DFT results

Task: estimate the HSE06 hybrid DFT result for trigonal K3BiAs6Se12 in P-3.
Answer: theoretical band gap 2.1 eV

Q: What does r2SCAN meta-GGA give for neutral V_O in monoclinic zinc tin niobium oxide ZnSn3Nb2O9 in Cm (O-rich)?
A: The E_form is 3.8 eV.

Task: estimate the r2SCAN meta-GGA result for monoclinic CuIn2AsTe2 in Cc.
Answer: magnetic moment per atom 0.0 μB/atom

Task: estimate the HSE06 hybrid DFT result for wurtz-kesterite Ag2ZnSiS4.
Answer: theoretical smallest valence-to-conduction band separation at the same k-point 3.04 eV, ρ 4.29 g/cm^3 and formation energy with respect to competing phases -20 meV atom⁻¹
Measurements on it find an optical gap of 3.28 eV and a density of 4.366 g/cm³ (monoclinic, calculated from X-ray cell).